{"formula": "clean platinum (111) surface", "case": "reaction SiMe3(NMe2) → SiMe3* + NMe2* (SiMe3(NMe2) = (dimethylamino)trimethylsilane), 1.07 nm² cell", "xc": "r2SCAN+rVV10", "remark": "its electronic state is in doubt", "Bader charge of the reacting Pt atom at the transition state [e]": 0.20, "Bader charge of the reacting Si atom at the transition state [e]": 2.66, "Bader charge of the reacting N atom at the transition state [e]": -1.05}